{"formula": "HfTi3O8", "sg": "P2/m, no. 10", "xc": "DFT (r2SCAN)", "formation energy per atom [eV atom⁻¹]": -3.40}
{"formula": "MgHgSn2As3P", "sg": "P1, no. 1", "xc": "MACE-MPA-0 (machine-learned potential)", "formation energy per atom [eV atom⁻¹]": -0.14}
{"formula": "HfPtZnCu", "sg": "I-4m2, no. 119", "xc": "DFT (LDA)", "remark": "doubtful: it includes the strain energy of another functional's geometry", "formation energy per atom [eV atom⁻¹]": -0.51}
{"formula": "BaCdAg2Zn", "sg": "F222, no. 22", "xc": "SevenNet-l3i5 (machine-learned potential)", "formation energy per atom [eV atom⁻¹]": -0.21}
{"formula": "Pd3CuGa2", "sg": "P4/mmm", "xc": "DFT-PBEsol", "formation energy per atom [eV atom⁻¹]": -0.50}
{"formula": "CdZn3TeSe3", "sg": "Pm, no. 6", "xc": "BEEF-vdW", "formation energy per atom [eV atom⁻¹]": -0.62}
{"formula": "K6AgAuO2", "sg": "P-6m2, no. 187", "xc": "LAK", "remark": "doubtful: it includes the strain energy of another functional's geometry", "formation energy per atom [eV atom⁻¹]": -0.84}
{"formula": "K4Li4SeSTe2", "sg": "I4mm", "xc": "hybrid DFT (HSE06)", "formation energy per atom [eV atom⁻¹]": -1.25}
{"formula": "HfPtSi", "sg": "F-43m", "xc": "MACE-MPA-0 (machine-learned potential)", "formation energy per atom [eV atom⁻¹]": -1.02}
{"formula": "CaYS2", "sg": "R-3m, no. 166", "xc": "hybrid DFT (HSE06)", "remark": "doubtful: it includes the strain energy of another functional's geometry", "formation energy per atom [eV atom⁻¹]": -2.24}
{"formula": "YAuSSe", "sg": "Cmm2, no. 35", "xc": "DFT (r2SCAN)", "formation energy per atom [eV atom⁻¹]": -1.38}
{"formula": "HfPt2Ni", "sg": "P4/mmm, no. 123", "xc": "LAK", "remark": "doubtful: it includes the strain energy of another functional's geometry", "formation energy per atom [eV atom⁻¹]": -0.93}
{"formula": "Sn2CGe", "sg": "P-4m2, no. 115", "xc": "hybrid DFT (HSE06)", "remark": "doubtful: it includes the strain energy of another functional's geometry", "formation energy per atom [eV atom⁻¹]": 0.64}
{"formula": "TlCuHfSe3", "sg": "Cmcm, no. 63", "xc": "DFT (LDA)", "remark": "doubtful: it includes the strain energy of another functional's geometry", "formation energy per atom [eV atom⁻¹]": -0.84}
{"formula": "LiAgTa2O6", "sg": "R3, no. 146", "xc": "MACE-MPA-0+D3(BJ) (machine-learned potential)", "formation energy per atom [eV atom⁻¹]": -2.53}
{"formula": "post-perovskite CaRuO3", "xc": "DFT-PBEsol", "formation energy per atom [eV atom⁻¹]": -1.93}
{"formula": "Mn5Fe", "sg": "Cmmm, no. 65", "xc": "DFT (r2SCAN)", "remark": "doubtful", "formation energy per atom [eV atom⁻¹]": 0.10}
{"formula": "VRuRhPt", "sg": "Pmmm, no. 47", "xc": "hybrid DFT (HSE06)", "remark": "doubtful: it includes the strain energy of another functional's geometry", "formation energy per atom [eV atom⁻¹]": -0.48}
{"formula": "Li3PSe4", "sg": "Pmn21, no. 31", "xc": "hybrid DFT (HSE06)", "formation energy per atom [eV atom⁻¹]": -0.88}
{"formula": "PbAl2S4", "sg": "I422, no. 97", "xc": "hybrid DFT (HSE06)", "formation energy per atom [eV atom⁻¹]": -1.05}
{"formula": "NbMn4Pb", "sg": "F-43m, no. 216", "xc": "DFT (r2SCAN)", "formation energy per atom [eV atom⁻¹]": 0.17}
{"formula": "YSc2In3Te6", "sg": "C2/m", "xc": "hybrid DFT (HSE06)", "formation energy per atom [eV atom⁻¹]": -1.06}
{"formula": "MgCu2B2", "sg": "I4/mmm", "xc": "DFT (LDA)", "formation energy per atom [eV atom⁻¹]": 0.08}
{"formula": "W2GeSi3", "sg": "C2, no. 5", "xc": "SG4", "remark": "doubtful: it includes the strain energy of another functional's geometry", "formation energy per atom [eV atom⁻¹]": -0.28}
{"formula": "Al5PAs3Sb", "sg": "Imm2, no. 44", "xc": "r2SCAN+D3(BJ)-ATM", "formation energy per atom [eV atom⁻¹]": -0.53}
{"formula": "SrPtSn", "sg": "P4/nmm, no. 129", "xc": "SevenNet-l3i5 (machine-learned potential)", "formation energy per atom [eV atom⁻¹]": -0.81}
{"formula": "ZrAuZn2", "sg": "P4/mmm", "xc": "hybrid DFT (HSE06)", "formation energy per atom [eV atom⁻¹]": -0.29}
{"formula": "Na2CdSiS3Te", "sg": "Cm", "xc": "DFT (r2SCAN)", "formation energy per atom [eV atom⁻¹]": -0.94}
{"formula": "AuCuHgGeS4", "sg": "I-4, no. 82", "xc": "DFT (r2SCAN)", "formation energy per atom [eV atom⁻¹]": -0.27}
{"formula": "Hf3ZrGa2C2", "sg": "P3m1, no. 156", "xc": "SCAN", "remark": "doubtful: it includes the strain energy of another functional's geometry", "formation energy per atom [eV atom⁻¹]": -0.85}
{"formula": "KScO2", "sg": "R3m, no. 160", "xc": "WC", "remark": "doubtful: it includes the strain energy of another functional's geometry", "formation energy per atom [eV atom⁻¹]": -2.82}
{"formula": "SnSbSe", "sg": "Pmn21, no. 31", "xc": "rev-vdW-DF2", "remark": "doubtful: it includes the strain energy of another functional's geometry", "formation energy per atom [eV atom⁻¹]": -0.08}